First-principles data

| compound | symmetry | case | functional | remark | result |
|---|---|---|---|---|---|
| Hf2CO | R-3m | neutral Hf monovacancy (V_Hf), 28-site supercell, all Δμ = 0 relative to the elemental phases | MACE-MPA-0 (machine-learned potential) | - | defect formation enthalpy ΔH_f 2.48 eV |
| HfTiGe2 | Amm2 | (010) surface, 5.8 Å film | PBE | - | calculated VBM–CBM gap 0.00 eV |
| CaCd3C4O12 | P-1 | - | MACE-MPA-0 (machine-learned potential) | - | modulus of rigidity (Hill average) 27.14 GPa; aggregate Young's modulus Y (VRH) 73.01 GPa; highest zone-center phonon frequency of the computed cell 1479 cm^-1; Hill-averaged Poisson ratio 0.345; v_L (polycrystal) 5.297 km s⁻¹; polycrystalline transverse sound velocity 2.576 km s⁻¹ |
| ordered Hf0.5Ti0.5C | R-3m | neutral Hf monovacancy (V_Hf), supercell of 28 atoms | LDA | - | density of states within about 0.4 eV of the Fermi energy 0.281 states/eV per atom |
| InTeI | P2_1/c | nanosheet, 1L | PBE+D3(BJ) | - | electron effective mass m* 1.40 mₑ |
| SnC | P3m1 | - | r²SCAN | - | cell volume per atom 16.5 Å³/atom |
| Zr3N2 | R-3c | - | PBE | - | cell volume per atom 14.6 Å³/atom |
| ordered Ga0.8Al0.2P(11-20) surface | R3m | 3.9 Å thick film | HSE03 | - | ionisation energy 6.05 eV |
| LiH2N | C2 | neutral H monovacancy (V_H) (site 1 of 2), 32-site supercell, all Δμ = 0 relative to the elemental phases | revPBE | - | defect formation enthalpy ΔH_f 2.29 eV |
| ordered ZnS0.6Te0.4(100) surface | C2 | 4.5 Å thick film | r²SCAN | - | CBM depth below vacuum 3.66 eV |
| ZnCd2Hg3Te6 | P1 | - | r²SCAN | - | cell volume per atom 34.2 Å³/atom |
| ordered W0.5Mo0.5O3 | P4mm | Nb-for-W substitution (Nb_W), substituted fraction x = 1/4 | r²SCAN | doubtful: the cell's symmetry or starting geometry may have kept it from a lower structure | average distance from the impurity site to the 5 nearest atoms 1.932 Å |
| CoNiGeSi(010) surface | Pmc2_1 | 11.6 Å thick film | r²SCAN | - | density of states within about 0.2 eV of the Fermi energy 0.321 states/eV per atom |
| Mg3Sc | Pm-3m | - | WC | - | density of states within about 0.2 eV of the Fermi energy 0.908 states/eV per atom; mean Fermi velocity ⟨v_F⟩ 4.316 10⁵ m/s |
| LiGdAg2 | P4/mmm | - | LAK | doubtful: the cell and its end members may not have kept one structure | mixing energy relative to GdAg and LiAg in the Pm-3m structure 77.86 meV/atom |
| Ge2Si9C | P3m1 | neutral antisite Si on the Ge sublattice (Si_Ge) (site 2 of 2), supercell of 48 atoms | HSE06 | - | calculated energy gap between occupied and unoccupied states 0.000 eV |